According to r2SCAN on HSE06 geometries, Be on Ga's site next to Mn on Ga's site in wurtzite GaN [P63mc] (charge -1, spin 2, about Cs symmetry, nucleus: Be with 4 N at 1.82 to 1.83 Å, part of the defect, 3.13 Å from the atom with the most spin) has an A_iso(⁹Be) of -0.90 MHz, a dipolar hyperfine coupling constant T of ⁹Be (A∥ = a_iso + 2T) of -0.35 MHz, a ⁹Be nuclear quadrupolar coupling constant CQ of 0.10 MHz and a Voronoi atomic spin population ρ of 0.014 electrons.